Crystal, System, Functional, Remark, Result
β-Si₃N₄(0001) slab capped with 6.0 OH/nm² and 6.0 NH/nm², "etch step (*N)2(*NH)SiF + H2O(g) → (*N)(*NH)SiF(OH) + *NH (H2O breaking the Si-N back bond (to *N)), computational cell spanning 1.50 nm² in the surface plane", rev-vdW-DF2//r2SCAN+rVV10, "r2SCAN+rVV10 missed its lab check on barriers; a higher saddle may lie on the way; the saddle covers only a later part of the step; the saddle may be that of another motion; the surface is metastable, as it has a lower form", activation energy from the adsorbed state 1.70 eV; relative TS energy (separated reactants = 0) 1.19 eV
bare AlAs (110) surface, "reaction SiH4(g) → SiH3* + H* (dissociative adsorption; SiH3 goes to the As atom and H to the Al atom) at two bonded surface atoms (bare Al and bare As), calculated in a cell of 1.36 square nanometers", rev-vdW-DF2//r2SCAN+rVV10, r2SCAN+rVV10 missed its lab check on barriers, activation energy from the adsorbed state 0.79 eV; relative energy of the TS (separated reactants = 0) 0.39 eV; activation barrier for the reverse reaction 1.07 eV; overall kinetic barrier (largest E_later − E_earlier over all pairs of states) 0.79 eV
Cl-covered Ge(001)-2×1, "reaction SiH4(g) + Cl* → H* + SiH3Cl(g) (exchange with a surface group; the two bonds swap partners) at a surface Ge atom, cell cross-section 2.56 nm² parallel to the surface", HSE06-D3(BJ)//r2SCAN+rVV10, not checked against measurements, "activation energy from the adsorbed state 1.20 eV; saddle-point energy relative to the separated reactants 1.03 eV; E_a,rev (from adsorbed products) 1.45 eV; overall energy barrier including desorption (largest rise from any state to a later one) 1.20 eV"
Si₀.₅Ge₀.₅(100)-2×1 capped with one F per dimer atom, "etch step (*Si)2GeF2 → the surface without it + GeF2(g) (GeF2 leaving; once the site has reacted with 1 F2), Ge site with initial d(Ge–F) = 1.72, 1.77 Å and d(Ge–Si) = 2.39, 2.40 Å, 1.22 nm² supercell", RPBE//r2SCAN+rVV10, r2SCAN+rVV10 missed its lab check on barriers; one random arrangement of the alloy, activation energy E_a 1.82 eV; backward barrier from an intermediate 1.47 eV; overall barrier including desorption (largest rise from any state to a later one) 1.82 eV
GaN(10-10) surface with every top-layer Ga capped by one NH₂ and every top-layer N capped by one H, "reaction N-H* + MoO2Cl2 → N-MoO2Cl* + HCl (first ligand exchange), cell cross-section 0.99 nm² parallel to the surface", ωB97M-V//r2SCAN+rVV10, r2SCAN+rVV10 missed its lab check on barriers; a higher saddle may lie on the way, "activation energy from the adsorbed state 0.91 eV; saddle-point energy relative to the separated reactants -0.87 eV; E_a,rev (from adsorbed products) 0.71 eV; overall energy barrier including desorption (largest rise from any state to a later one) 1.53 eV"
amorphous HfO2 with 6.7 OH per nm², "reaction EtI → I* + C2H5* (EtI = iodoethane), 1.19 nm² cell", ωB97M-V//r2SCAN+rVV10, r2SCAN+rVV10 missed its lab check on barriers; one patch of a glass that a learned potential made, activation barrier from the adsorbed state 1.32 eV; E_TS − E(separated reactants) 0.40 eV
hydroxyl-covered β-Ga₂O₃(010) surface bearing 5.8 terminal and 5.8 bridging OH groups nm⁻², "reaction O-H* + O-GaMe2* → (O)2GaMe* + CH4 (later ligand exchange; following O-H* + GaMe3 → O-GaMe2* + CH4; the grafted Ga is bonded to one O and one OH of the surface), cell cross-section 1.37 nm² parallel to the surface", HSE06-D3(BJ)//r2SCAN+rVV10, r2SCAN+rVV10 missed its lab check on barriers, "reaction barrier 0.83 eV; E_a,rev (from adsorbed products) 1.28 eV"
α-cristobalite SiO₂(101) with a surface fluorine density of 4.9 nm⁻², "etch step (*O)2SiF2 + FNO(g) → (*O)SiF3 + *ONO (FNO breaking the Si-O back bond; once the site has reacted with 1 HF), computational cell spanning 1.63 nm² in the surface plane", RPBE//r2SCAN+rVV10, r2SCAN+rVV10 missed its lab check on barriers; a lower path may exist, "activation energy from the adsorbed state 0.80 eV; relative TS energy (separated reactants = 0) 0.97 eV; reverse barrier height 0.55 eV; E_a,overall (largest value of later-state energy minus earlier-state energy) 0.97 eV"